First-principles data

We ran ωB97M-V//ωB97X-D3(BJ) on gaseous CoBr(CO)2 (name: bromodicarbonylcobalt) (remark: not checked against measurements) and found that its vertical ionization energy is 8.87 eV and its adiabatic ionization energy is 8.44 eV.

When gaseous Sn(allyl) (name: (allyl)tin) is calculated with ωB97M-V//ωB97X-D3(BJ) (remark: not checked against measurements), the vertical ionization energy is 6.39 eV, the adiabatic ionization energy is 6.34 eV, the vertical electron affinity is 0.33 eV, the adiabatic electron affinity (the anion is rearranged) is 0.68 eV and the anion vertical detachment energy (the anion is rearranged) is 1.08 eV.

When gaseous nPrOH (name: 1-propanol) is calculated with ωB97M-V//ωB97X-D3(BJ), the vertical ionization energy is 10.50 eV and the adiabatic ionization energy is 9.74 eV.

We ran B2GP-PLYP-D3(BJ)//ωB97X-D3(BJ) on gaseous BEt2Cl (name: chlorodiethylborane) and found that its vertical ionization energy is 10.27 eV and its adiabatic ionization energy is 9.62 eV.

We ran PBE0-D3(BJ)//ωB97X-D3(BJ) on gaseous ZnMeF (name: fluoro(methyl)zinc) and found that its vertical ionization energy is 11.30 eV.

When gaseous [NbCl5]2 (name: niobium pentachloride dimer) is calculated with PBE0-D3(BJ)//ωB97X-D3(BJ) (remark: not checked against measurements), the vertical ionization energy is 10.47 eV, the adiabatic ionization energy is 9.58 eV, the vertical electron affinity is 3.40 eV, the adiabatic electron affinity is 3.71 eV and the anion vertical detachment energy is 3.98 eV.

We ran B2GP-PLYP-D3(BJ)//ωB97X-D3(BJ) on gaseous NbF3Cl2 (name: dichlorotrifluoroniobium) (remark: not checked against measurements) and found that its vertical ionization energy is 12.56 eV, its adiabatic ionization energy is 10.92 eV, its vertical electron affinity is 1.82 eV, its adiabatic electron affinity is 2.69 eV and its anion vertical detachment energy is 3.19 eV.

When gaseous SeBr2 (name: selenium dibromide) is calculated with r²SCAN-D4//ωB97X-D3(BJ) (remark: not checked against measurements), the vertical ionization energy is 8.76 eV, the adiabatic ionization energy is 8.73 eV, the vertical electron affinity is 1.22 eV, the adiabatic electron affinity is 2.67 eV and the anion vertical detachment energy is 3.40 eV.